DFT results

crystal  space group  functional  result
monoclinic WSnTiO6  P21/c, #14  r2SCAN  magnetization M 0.0 μB/atom
AgCd4P11  F-43m  r2SCAN  shear modulus 23 GPa; Young modulus 61 GPa
orthorhombic AlGaCa2O5  Ima2, #46  r2SCAN  electronic dielectric constant 3.42; lowest zone-center optical phonon frequency 140 cm-1; highest zone-centre vibrational frequency including the LO shift 770 cm-1
cubic Co3Ge3Si4  Im-3m, #229  r2SCAN  bulk modulus B_0 166 GPa